compound & symmetry & system & method & remark & formation energy [eV] \\
\hline
InAlPSb & P2$_1$/m, No. 11 & point defect P$_{\mathrm{Sb}}^{×}$, 32-atom simulation cell, with respect to the elemental phases & LDA & doubtful: it includes the strain energy of another functional's geometry & 0.04 \\
CuInCl$_4$ & I$\bar{4}$, No. 82 & point defect V$_{\mathrm{Cu}}^{×}$, 30-atom simulation cell, with respect to the elemental phases & r²SCAN & - & 0.47 \\
LaRuIn$_5$ & P4/mmm, No. 123 & point defect V$_{\mathrm{In}}^{×}$ (12-fold site), 28-atom simulation cell, with respect to the elemental phases & r²SCAN & - & 1.72 \\
AgCo$_2$GaF$_8$ & Cmmm, No. 65 & point defect V$_{\mathrm{Co}}^{×}$, 24-atom simulation cell, with respect to the elemental phases & r²SCAN & not the ground state & 3.02 \\
HfMoN$_2$ & P$\bar{6}$m2, No. 187 & point defect B$_{\mathrm{i}}^{×}$, 32-atom simulation cell, with respect to the elemental phases & PBEsol & - & 1.43 \\
In$_2$CuAu$_3$Sn$_3$ & P3m1, No. 156 & point defect Au$_{\mathrm{In}}^{×}$ (4-fold site), 36-atom simulation cell, with respect to the elemental phases & r²SCAN+SOC & doubtful: it includes the strain energy of another functional's geometry & 0.56 \\
Si7C4Ge3 & P1 & neutral C vacancy (site 2 of 4), 28-atom cell, from the pure elements & r²SCAN & - & 1.36 \\
Ga$_4$Al$_4$P$_5$As$_3$ & Pmm2, No. 25 & point defect P$_{\mathrm{i}}^{×}$, 32-atom simulation cell, with respect to the elemental phases & r²SCAN & doubtful & 3.49 \\
Mn$_4$Fe$_2$GeSi & P$\bar{4}$m2, No. 115 & point defect Fe$_{\mathrm{Si}}^{×}$, 32-atom simulation cell, with respect to the elemental phases & PBEsol & doubtful & 2.35 \\
LaPbSbO$_6$ & P312, No. 149 & point defect Cu$_{\mathrm{i}}^{×}$, 27-atom simulation cell, with respect to the elemental phases & r²SCAN & - & 1.66 \\
ScZrIrAg & F$\bar{4}$3m, No. 216 & point defect Sc$_{\mathrm{Ag}}^{×}$, 32-atom simulation cell, with respect to the elemental phases & PBEsol & - & 0.61 \\
Sc$_5$GeSe$_5$ & P$\bar{1}$, No. 2 & point defect Sc$_{\mathrm{i}}^{×}$, 33-atom simulation cell, with respect to the elemental phases & HSE06 & doubtful: it includes the strain energy of another functional's geometry & -1.13 \\
Zr2Ti2CrN5 & I4/mmm & neutral Cr vacancy, 50-atom cell, from the pure elements & HSE06 & doubtful: it includes the strain energy of another functional's geometry & -0.31 \\
AuGaSe$_2$ & Cc, No. 9 & point defect V$_{\mathrm{Au}}^{×}$, 32-atom simulation cell, with respect to the elemental phases & PET-OMat-S+D3(BJ) (machine-learned potential) & - & 0.29 \\
YCd$_2$BiO$_6$ & R3, No. 146 & point defect H$_{\mathrm{i}}^{×}$, 30-atom simulation cell, with respect to the elemental phases & MACE-MPA-0 (machine-learned potential) & - & -1.25 \\
CrPdAu$_2$ & P4/mmm, No. 123 & point defect Pd$_{\mathrm{Cr}}^{×}$, 32-atom simulation cell, with respect to the elemental phases & r²SCAN+rVV10 & doubtful: it includes the strain energy of another functional's geometry & 0.21 \\
Hf$_2$Ta$_3$VC$_6$ & C2/m, No. 12 & point defect B$_{\mathrm{i}}^{×}$, 36-atom simulation cell, with respect to the elemental phases & PET-OMAD-S (machine-learned potential) & - & 2.37 \\
Pt$_4$SSe$_4$Te$_3$ & Pm, No. 6 & point defect Pt$_{\mathrm{Se}}^{×}$ (site 1 of 4), 24-atom simulation cell, with respect to the elemental phases & rev-vdW-DF2 & doubtful: it includes the strain energy of another functional's geometry & 1.10 \\
La2AgBi & P4/mmm & neutral La interstitial, 32-atom cell, from the pure elements & PBEsol & - & 1.69 \\
Hg$_2$Zn$_5$Se$_2$Te$_5$ & P1, No. 1 & point defect V$_{\mathrm{Hg}}^{×}$ (next to 1 Se and 3 Te), 28-atom simulation cell, with respect to the elemental phases & SCAN+rVV10 & doubtful: it includes the strain energy of another functional's geometry & 1.59 \\
La$_4$Ni$_3$Sb$_8$ & Fmm2, No. 42 & point defect V$_{\mathrm{Sb}}^{×}$ (site 2 of 3), 30-atom simulation cell, with respect to the elemental phases & MACE-MPA-0 (machine-learned potential) & - & 1.33 \\
Ca$_2$Ru$_2$O$_7$ & Imma, No. 74 & point defect V$_{\mathrm{Ru}}^{×}$ (site 1 of 2), 44-atom simulation cell, with respect to the elemental phases & r²SCAN+D3(BJ)-ATM & doubtful: it includes the strain energy of another functional's geometry & 8.79 \\
Sr$_2$CaSnTe$_4$ & P2/m, No. 10 & point defect V$_{\mathrm{Sr}}^{×}$ (site 2 of 2), 32-atom simulation cell, with respect to the elemental phases & r²SCAN & - & 5.78 \\
YInGeS$_4$ & P2$_1$, No. 4 & point defect Y$_{\mathrm{In}}^{×}$, 28-atom simulation cell, with respect to the elemental phases & r²SCAN & doubtful: it includes the strain energy of another functional's geometry & -2.66 \\
CaScGa & P4/nmm & neutral Ca vacancy, 24-atom cell, from the pure elements & r²SCAN+SOC & doubtful: it includes the strain energy of another functional's geometry & 2.68 \\
Ca3LaNi8 & R3m & neutral Ca vacancy (next to 4 Ca and 12 Ni), 36-atom cell, from the pure elements & r²SCAN & - & 0.76 \\
Ti3Te & Pm-3n & neutral B interstitial, 32-atom cell, Ti-rich & PBEsol & - & 1.82 \\
HfNbN$_2$ & Pbcm, No. 57 & point defect Hf$_{\mathrm{Nb}}^{×}$, 32-atom simulation cell, with respect to the elemental phases & HSE06 & doubtful: it includes the strain energy of another functional's geometry & -0.97 \\
ZrV$_4$W & F$\bar{4}$3m, No. 216 & point defect Vac$_{\mathrm{Zr}}^{×}$, 24-atom simulation cell, with respect to the elemental phases & PET-MAD-S 1.6 (machine-learned potential) & - & 4.76 \\
YCu3Ga2 & Cmmm & neutral Y vacancy, 36-atom cell, from the pure elements & BEEF-vdW & doubtful: it includes the strain energy of another functional's geometry & 3.32 \\
MgHgZnS$_3$ & P3m1, No. 156 & point defect Mg$_{\mathrm{i}}^{×}$, 48-atom simulation cell, with respect to the elemental phases & r²SCAN+D3(BJ) & - & 0.14 \\
BiSb$_5$SeTe$_8$ & P1, No. 1 & point defect V$_{\mathrm{Te}}^{×}$ (site 8 of 8), 30-atom simulation cell, with respect to the elemental phases & PET-OMat-S+D3(BJ) (machine-learned potential) & - & 1.84 \\